Computed values

With RPBE//rev-vdW-DF2, we obtain for breakdown of CHNC(CH3)NC already adsorbed on iridium (111) into CH3C(N)NC* and CH* an activation barrier from the adsorbed reactant of 1.45 eV.
With transition-state theory on r2SCAN+rVV10, we obtain for the reaction [CH3S]* + HfCp(NMe2)3 → NMe2* + [CH3S]Hf(C5H5)(NMe2)2 (HfCp(NMe2)3 = (cyclopentadienyl)tris(dimethylamido)hafnium) at a full inhibitor layer of methanethiol (bound by MeSH → CH3S* + ½ H2; 6.1 per nm²), less one molecule per cell, on bare Cu(111) (1.48 nm² cell, gas at 10 Pa) (remark: not checked against measurements; with estimated vibrations) a log10 of the prefactor of the reaction from the adsorbed state in s⁻¹ (250 °C) of 12.7 and a log10 of the rate constant of the reaction from the adsorbed state in s⁻¹ (250 °C) of -0.8.
With r2SCAN meta-GGA, we obtain for an O atom (bonded to 2 In and 1 Zn; 3.17 Å from the defect) at interstitial H (charge +1; as a hydroxyl; nearest metals Zn at 2.5 Å, Zn at 2.5 Å, In at 2.7 Å, Ga at 3.0 Å and Ga at 3.0 Å) in non-crystalline InGaZnO4 formed by cooling at 270 kelvin per picosecond (remark: such values missed their lab check; a learned potential made the glass) a quadrupole coupling C_Q of ¹⁷O of 5.30 MHz and a field-gradient asymmetry η of 0.65.
With binary-encounter-Bethe (BEB) theory on Hartree-Fock orbitals with an ωB97M-V threshold, we obtain for gaseous TiO(OH) (name: hydroxooxotitanium) (remark: not checked against measurements; its ionization threshold is unsure; Hartree-Fock's electronic state may differ from DFT's) a total electron-impact ionization cross section at 50 eV of 6.51 Å², a total electron-impact ionization cross section at 70 eV of 7.12 Å², a total electron-impact ionization cross section at 100 eV of 7.22 Å², a total electron-impact ionization cross section at 200 eV of 6.16 Å², a total electron-impact ionization cross section at 500 eV of 3.85 Å² and a total electron-impact ionization cross section at 1000 eV of 2.40 Å².
With HSE06 on r2SCAN geometries, we obtain for an In atom (bonded to 5 O at 2.08 to 2.27 Å) in a-InZnO (In:Zn = 1:1) (quenched sample no. 3, free of defects) (remark: such values missed their lab check, which had only other elements; a learned potential made the glass) a quadrupole coupling C_Q of ¹¹⁵In of -138 MHz.
Calculations on the reaction CH3* + H* → CH4(g) (recombinative desorption) at two neighbouring top atoms (Ga-CH3 and Ga-H) on −1.5% in-plane-strained GaN(0001) surface covered with H apart from the reacting site (θ_H = 0.75 ML, cell area 1.02 nm²) with r2SCAN+rVV10 yield a C-H distance at the transition state (a bond that the reaction forms) of 1.34 Å, a Ga-C distance at the transition state (a bond that the reaction breaks) of 2.19 Å, a Ga-H distance at the transition state (a bond that the reaction breaks) of 1.98 Å and a lower bound on the transition state's imaginary frequency of 1021 cm-1.
Calculations on TS2 (aqueous Ge–Si cleavage by OH⁻, GeH(SiH3)2-SiH3 cluster model of SiGe) (3 further explicit waters, etchant at 1 mol/L, direct path with no adduct; at this point: H transfer) with B3LYP-D4/C-PCM yield a Ge-Si distance (bond to the leaving group) of 4.088 Å and a magnitude of the imaginary frequency of 1216 cm-1.
With r2SCAN+rVV10 on r2SCAN geometries, we obtain for one In interstitial in porous carbon-doped oxide (SiCOH) with a methyl-to-Si ratio of 2/3 (average of the lowest-energy sites of the cells) (remark: not checked against measurements; the glass is a bond-switching model) a transition level above valence band (+1/0) of 4.23 eV.
Calculations on one CO2 molecule in amorphous SiO2 network (static, min.-energy site, 1 cell, d(center–nearest atom) = 2.8 Å in pristine glass, min. contact d(C···O) = 2.84 Å) with r2SCAN+rVV10 (remark: a learned potential made the glass) yield a Bader charge of the molecule of -0.01 e, a longest bond length in the molecule of 1.170 Å, a largest displacement of an atom of the glass of 0.08 Å and a strain energy of the glass of 0.02 eV.
Calculations on one Ne atom in hydrogenated amorphous silicon carbonitride (SiCN:H) with 21% H (modelled as Si46N32C26H28) (at one cell's bottleneck, in a ring of 11 Si, 5 C and 6 N atoms, centred 1.83 Å from the nearest atom of the undisturbed glass, closest contact Ne to H 1.97 Å, at the transition state) with r2SCAN+rVV10 (remark: the glass is a bond-switching model) yield a harmonic wavenumber of the guest with the glass held still (highest mode) of 230 cm-1 and a harmonic wavenumber of the guest with the glass held still (2nd highest mode) of 120 cm-1.
Calculations on the Ar + Hf system (two neutral atoms in free space) (lowest electronic state found, classical scattering, repulsive part of the potential, vs. center-of-mass energy) with scalar-relativistic PBE0 (remark: not checked against measurements) yield a momentum-transfer cross section (at 100 eV) of 4.33 Å², a momentum-transfer cross section (at 300 eV) of 2.60 Å², a momentum-transfer cross section (at 1000 eV) of 1.37 Å² and a momentum-transfer cross section (at 3000 eV) of 0.711 Å².
Calculations on wurtzite GaN with Si on 12.5% of the cation sites and compensating vacancies on 4.17% of the cation sites (stress-free, one quasi-random Ga40Si6N48 cell, single domain) with r2SCAN+rVV10 yield a clamped-ion piezoelectric constant e33 of -0.79 C/m², an internal-strain part of the piezoelectric constant e33 of 1.61 C/m² and a clamped-ion elastic constant C33 of 481 GPa.